Calculated properties

We ran hybrid DFT (HSE06) on a near-interface O vacancy in SiO2/4H-SiC(1-100) (interface 2, depth 1.2 Å into a-SiO2, 2 silicon neighbors) (remark: one site in one model; a metastable level; the defect moves or rebonds away from this site; this method missed its lab check; includes rebonding) and found that its vertical -1-to-0 level measured from the valence band maximum of 4H-SiC is 0.44 eV and its total mass-weighted displacement, 0/-1 is 9.6 amu^½ Å.